Calculated properties

AlCl4* on Al/Ru-terminated RuAl(110) by RPBE//rev-vdW-DF2 (remark: the same calculation in rev-vdW-DF2 missed its lab check; some starts fell apart, so it may be short-lived) -> E_form (ref. Al(s), HCl(g), H2(g)) -4.63 eV
an O vacancy near the interface of amorphous La2O3 on amorphous SiO2, 1.6 Å into the amorphous SiO2 from interface 1, at a site bonded to 2 Si, Fermi level at the VBM of amorphous La2O3, against O2 molecules by HSE06 (remark: one site in one model; not checked against measurements) -> E^f (q = 0) 5.51 eV
(2×1)-reconstructed Ge(100) surface with each dimer atom capped by one H, C atom (in C2H6In; bonded to 3 H and In; one of 2 alike) of the adsorbed product of the step Ge-H* + InMe3 → Ge-InMe2* + CH4, coverage 0.78 per nm² by PBEsol ΔSCF on r2SCAN+rVV10 geometries (remark: its lab check passed, but had no case like this; the product may have lower forms) -> C 1s binding energy (referenced to the vacuum level of the adsorbate-free surface, calibrated to one measured line) 288.32 eV
interstitial oxygen in amorphous In2O3, charge -1, with O bonded to In at 2.16 Å, In at 2.18 Å, In at 2.21 Å, In at 2.29 Å by r2SCAN (remark: a learned potential made the glass) -> Bader charge on that O atom -1.30 e
Si0.5Ge0.5(100)-(2×1):H surface (initially one H per dimer atom) with HCl added at a coverage of 2.4 nm⁻², recoil ejection of H from the surface, kick along the outward normal to the H atom, which has 1 H-Ge bond to the surface and lies 1.84 Å below the highest atom, 1.22 nm² cell at 0 K, one trajectory after a recoil of 3.322 eV by r2SCAN molecular dynamics -> net upward shift of the hydrogen atom 2.26 fs into the trajectory 0.53 Å, net upward shift of the hydrogen atom 5.28 fs into the trajectory 1.05 Å, net upward shift of the hydrogen atom 9.81 fs into the trajectory 1.56 Å, net upward shift of the hydrogen atom 16.26 fs into the trajectory 2.06 Å, net upward shift of the hydrogen atom 24.59 fs into the trajectory 2.54 Å
clean (001) face of HfO2 in the monoclinic phase, surface O atom (bonded to 2 Hf, and to Ga of the adsorbate; level with the adsorbate-free surface's top heavy atom) beside intact adsorbed GaEt3, coverage 0.95 per nm² by r2SCAN+rVV10 (remark: the surface is metastable, as it has a lower form) -> O-Hf bond length (min) 2.03 Å, maximum bond distance r_max(O–Hf) 2.15 Å, bond length between surface O and adsorbate Ga 1.96 Å
InGaZnO4, recoiling O atom, layered, Ga/Zn-ordered structure, axes b < a < c, bonded to 1 Ga and 3 In, 182-atom cell at 0 K, kicked about 3° off [001], 56° from pointing at a bonded neighbour, on a line that passes 1.7 Å from the O atom 4.5 Å ahead, one trajectory after a recoil of 15.7 eV by r2SCAN molecular dynamics -> number of surviving Ga vacancies 0.00, number of surviving In vacancies 0.00, number of surviving O vacancies 1, number of surviving Zn vacancies 0.00, total number of atoms left in interstitial, off-lattice or antisite positions 1, number of atoms that replaced another atom of the same element 0.00
clean Al(111), ordered monolayer of the thiol C18H38S (R-SH → RS* + ½ H2, R = octadecyl), 4.84 molecules per nm², 1 per cell by BEEF-vdW on rev-vdW-DF2 geometries (remark: this kind of calculation missed its lab check; such changes were mostly too negative; a thicker slab binds a little more weakly) -> work function change upon coating -0.76 eV
aqueous cleavage of the Si-N bond of SiCl(OH)2-NHSiH3 (a cluster model of nitride with leftover Cl) by two HF, 3 further explicit waters, etchant at 1 mol/L, its parts already together, associative path by DLPNO-CCSD(T)/CBS//B3LYP-D4 plus ωB97M-V/SMD solvation (remark: this method missed its lab check; the change with temperature is unreliable; ωB97M-V's Si-N barriers are far below those from measured etch rates) -> log10 of the pseudo-first-order Eyring rate constant per bond in s⁻¹ at 80 °C and 1 mol/L preassociated etchant 2.5
clean wz-ZnO(10-10) surface, C atom (in C2H6In; bonded to 3 H and In; one of 2 alike) of the adsorbed product of the step InMe3 → InMe2* + Me*, coverage 0.75 per nm² by r2SCAN ΔSCF on r2SCAN+rVV10 geometries (remark: not checked against measurements; the product may have lower forms) -> C 1s BE shift relative to C coordinated to 3 H and one In in trimethylindium (TMI) vapor -0.31 eV, initial-state effect on the C 1s CLBE shift, referenced to C bonded to 3 H and In in InMe3 vapor 0.98 eV, final-state component of the C 1s XPS shift relative to C with 3 H and In neighbors in gaseous trimethylindium -1.29 eV
otherwise bare AlN(10-10) surface, reaction NH3(g) + C2H5* → NH2* + C2H6(g) (exchange with a surface group; the molecule's H atom bonds to the surface group's C atom, and the rest of the molecule stays on the surface) at a surface Al atom, a neighbouring N bears H, 1.23 nm² cell by r2SCAN+rVV10 (remark: not checked against measurements) -> intrinsic activation energy (adsorbed state to transition state) 1.55 eV, saddle-point energy relative to the reactant asymptote -0.51 eV, reverse activation energy relative to the adsorbed products 1.10 eV
AlCu (C2/m), N at a vacancy of Cu near Cu on Al's site, replacing one 4i Al atom whose nearest neighbor is Cu at 2.50 Å, cell with β = 125° by PBEsol + defect scattering theory (remark: not checked against measurements) -> orientationally averaged specific residual resistivity (dilute limit) 25.2 μΩ cm per at.%
amorphous In-Ga-Zn-O (In:Ga:Zn = 2:1:1), O atom (bonded to 1 In, 2 Ga and 1 Zn; 3.08 Å from the defect) at interstitial H (charge +1; as a hydroxyl; nearest metals Ga at 2.3 Å, In at 2.6 Å, In at 2.8 Å, Ga at 3.1 Å and In at 3.2 Å) by r2SCAN (remark: such values missed their lab check; a learned potential made the glass; includes a lasting rearrangement of the glass) -> nuclear quadrupole coupling constant C_Q of ¹⁷O -3.10 MHz, η_Q 0.72
α-cristobalite SiO2(101) with 4.9 single silanols per nm², N atom (in C16H41HfN4; bonded to 2 C and Hf; N-C 1.45 to 1.46 Å, N-Hf 2.03 Å; one of 2 alike) of reacted Hf(NEt2)4 (turned into C16H41HfN4 (with H from the slab, on O)), coverage 0.61 per nm² by HSE06 ΔSCF on r2SCAN+rVV10 geometries (remark: not checked against measurements; other products may be lower) -> ΔBE(N 1s) relative to N bonded to 2 C and Hf in Hf(NEt2)4(g) -0.19 eV
V_O + H near the interface of a-Al2O3 on a-SiO2, 1.2 Å into the amorphous Al2O3 from interface 2 by HSE06 (remark: one site in one model; the passivant doesn't stay bonded at the defect; includes a wider rearrangement of the stack; an unsure charge correction; this method missed its lab check) -> thermodynamic transition level ε(+3/+1) relative to the valence band maximum of amorphous Al2O3 2.36 eV
fivefold-coordinated site on GaF3(01-12), reaction Ga* + 3 F* + 3 HBr(g) → Ga vacancy + GaBr3(g) + 3 HF(g) at a top Ga atom (originally bonded to 5 F), 2.01 nm² cell by ωB97M-V//r2SCAN+rVV10 (remark: r2SCAN+rVV10 missed its lab check on which materials etch) -> overall reaction energy, normalized per atom removed 2.96 eV
MoS2, recoiling Mo atom, 2H polytype, bonded to 6 S, 150-atom cell at 0 K, at r2SCAN+rVV10's lattice, kicked along [0.69 0.31 -1 -0.51], 31° from pointing at a bonded neighbour, on a line that passes 1.2 Å from the S atom 2.1 Å ahead, one trajectory after a recoil of 22.6 eV by r2SCAN molecular dynamics -> potential energy increase ΔU with respect to the ideal lattice after 6.38 fs 2.36 eV, potential energy increase ΔU with respect to the ideal lattice after 9.98 fs 5.15 eV, potential energy increase ΔU with respect to the ideal lattice after 13.95 fs 7.62 eV, potential energy increase ΔU with respect to the ideal lattice after 20.81 fs 7.75 eV, potential energy increase ΔU with respect to the ideal lattice after 30.35 fs 8.50 eV, potential energy increase ΔU with respect to the ideal lattice after 46.3 fs 13.02 eV
wet chemical oxidation of the Al-Sb bond in AlSb (cluster model AlCl2(H2O)-SbH2) by aqueous Br2, 3 further explicit waters, etchant at 1 mol/L, one-step oxidation by ωB97M-V/SMD//B3LYP-D4 (remark: this method missed its lab check; rough, as its top isn't a saddle; the metal has fewer neighbors than in many solids, so may react far more easily than its film; the metal may hold too few waters; ωB97M-V's barriers on metals are below measured ones) -> gas-phase electronic contribution to the activation free energy at 25 °C -72.0 kJ/mol, continuum solvation contribution to the Gibbs energy of activation at 25 °C 11.4 kJ/mol, ΔZPVE term in ΔG‡ (25 °C) 8.1 kJ/mol, finite-temperature enthalpy correction to the Gibbs free energy barrier (without ZPVE) at 25 °C -2.4 kJ/mol, entropy term (-TΔS) of the free energy barrier at 25 °C 62.7 kJ/mol
hydroxylated α-Al2O3(0001), with 15.3 bridging OH per nm², band of the O-H stretch of weakly hydrogen-bonded OH bonded to two Al (3 modes per cell) at the reacting site after the step O-H* + HfI4 → O-HfI3* + HI, 1.4 nm² cell by rev-vdW-DF2 (remark: the product may have lower forms) -> mean bond length ⟨r⟩ of the stretching bonds 0.974 Å
bare Rh(111), band of the in-plane vibration of H bonded to three Rh (the higher in wavenumber of 2 such; 2 modes per cell) at the reacting site after the step H2 → H* + H* (H2 dissociates at a bond to H), 1.0 nm² cell by PBEsol (remark: such values missed their lab check in r2SCAN+rVV10; the product may have lower forms) -> intensity-weighted harmonic frequency ΣI_iω_i/ΣI_i 847 1/cm
tetragonal magnesium fluoride, Ru interstitial (Ru_i) by r2SCAN with HSE06 band edges (remark: a lower state may be missing; less sure for a partly filled d or f shell; an unsure finite-size correction; the carriers may be the host's own; a charge may not be stable; the host's gap may be too narrow) -> (4+/3+) defect level above the top of the valence band 0.85 eV, (4+/3+) defect level below the bottom of the conduction band 8.61 eV
surface reaction Co(CO)3(NO)(ads) → Co(CO)3(ads) + NO(ads) on Al/Co-terminated CoAl(110) with preadsorbed Co at a coverage of 17.6 nm⁻², 0.91 nm² cell by harmonic transition-state theory on rev-vdW-DF2 (remark: this method missed its lab check on clean surfaces' barriers; it may split as it lands; no saddle was found on the path; may be too fast, as any rise to the separated fragments isn't counted) -> log10 k_f(200 °C) in s⁻¹ 6.9, log10 k_f(300 °C) in s⁻¹ 8.2, log10 k_f(400 °C) in s⁻¹ 9.2
reaction PtCl2(CO)2* → PtCl2(CO)* + CO* on Si-terminated PtSi(011) (axes b < a < c) precovered with 15.8 Si per nm², 1.58 nm² cell by harmonic transition-state theory on optB88-vdW//rev-vdW-DF2 (remark: the same calculation in rev-vdW-DF2 missed its lab check on clean surfaces' barriers; the search may have missed a lower arrangement of the layer; only an estimate, as no saddle converged; may be too fast, as any rise to the separated fragments isn't counted) -> common logarithm of the reaction probability per molecule striking the surface from the gas at 300 °C 0.0
a single W adatom on two layers of pseudomorphic Pd on Mo(110) by PBEsol (remark: the same calculation in r2SCAN+rVV10 missed its lab check on metal adatoms; the adatom is metastable, as it's lower once it enters or rearranges the surface; the adatom is partly embedded, or the surface buckles under it; the added element's arrangement is assumed) -> E_ads (vs. isolated atom, negative = bound) -6.868 eV
gaseous AlMe2(iPr-amd), name: (N,N'-diisopropylacetamidinato)dimethylaluminium by G0W0@ωB97X-D3(BJ)//ωB97X-D3(BJ) -> BE of occupied level 1 (levels counted from the highest, degeneracies grouped) 8.1 eV
precursor complex for the gas-phase WOF4 + SiHCl → WO(SiHClF)F3 insertion, singlet by ωB97X-D3(BJ) -> scissile W–F bond distance 2.24 Å, W–F Mayer BO (bond cleaved in the reaction) 0.26, separation of the tungsten and silicon atoms between which the reaction forms a bond 3.35 Å, Mayer bond order for the tungsten–silicon bond established in the course of the reaction 0.00, separation of the silicon and fluorine atoms between which the reaction forms a bond 1.75 Å, Mayer bond order for the silicon–fluorine bond established in the course of the reaction 0.71
a single Ni adatom on bare WC(0001), ending in W by transition-state theory on r2SCAN+rVV10 (remark: this method missed its lab check on barriers) -> hop frequency per pathway in the easiest direction at 25 °C 1.7e+06 s⁻¹, hop frequency per pathway in the easiest direction at 100 °C 3.1e+07 s⁻¹, hop frequency per pathway in the easiest direction at 250 °C 8.9e+08 s⁻¹, hop frequency per pathway in the easiest direction at 400 °C 5.7e+09 s⁻¹
SiHOCH(CH3)2 adsorbed on the TiSi2 (131) facet terminated by silicon and titanium (C54 structure, a axis shortest, c axis longest) by rev-vdW-DF2 -> Si–H bond length in the adsorbate 1.51 Å
wurtzite beryllia (P6_3mc), B–H defect pair (B_Be–H_i), charge -2, atom: O with 3 Be at 1.57 to 1.67 Å and 1 B at 1.59 Å, 1.6 Å from the defect by r2SCAN ΔSCF (remark: such values missed their lab check) -> O 1s core-level shift (CLS) referenced to the ideal bulk crystal -1.21 eV, initial-state term of ΔE_B(O 1s) (defective minus perfect crystal) -0.89 eV, final-state contribution to the O 1s core-level shift relative to the perfect crystal -0.32 eV
Ca-doped wurtzite ZnS with Ca on 41.7% of cation sites, stress-free, one quasi-random Zn28Ca20S48 cell, single domain by r2SCAN+rVV10 (remark: not checked against measurements) -> stiffness matrix element C11 58 GPa, stiffness matrix element C12 42 GPa, stiffness matrix element C13 40 GPa, stiffness matrix element C33 62 GPa, stiffness matrix element C44 17 GPa
P-4m2 InAlP2 doped with 1.4×10^21 cm^-3 Si on P sites (6.25% substitution), ordered alloy, periodic array of neutral dopants, at the undoped r2SCAN lattice, no spin-orbit coupling by LAK on r2SCAN geometries (remark: not checked against measurements) -> penetration of the Fermi level into the valence band of the impurity-free host with as many holes in a uniform negative background 0.279 eV
niobium diboride (NbB2) (P6/mmm), O trapped at a vacancy of Nb, O next to 2 B, including the vacancy's formation, O taken from H2O with release of H2, removed Nb referred to the pure element by PBEsol on rescaled r2SCAN geometries (remark: not checked against measurements; the real crystal is probably full of vacancies, unlike this ideal one) -> E_sol (no ZPE) 4.83 eV, energy of dissolution (r2SCAN ZPVE included) 4.65 eV